Computed values

MoSeTe (P3m1), nanosheet, 2-layer stack by LDA → cleavage energy 0.26 J/m2
Al2PAs (P3m1), (11-20) surface, 7.8 Å film by HSE06@PBE → electron affinity 3.60 eV
4H-Ag (P63/mmc), (0001) surface, 16.3 Å film by PBEsol → surface energy 1.00 J/m2; vs measured: Ag (Fm-3m): mean surface energy 1.14 J/m²
TlSe(101) surface (I4/mcm), d_slab = 7.8 Å by HSE03 (remark: doubtful: the cells may differ in a second way, such as a distortion that only some of them made, so their differences needn't come from the stated change) → ionization energy 5.01 eV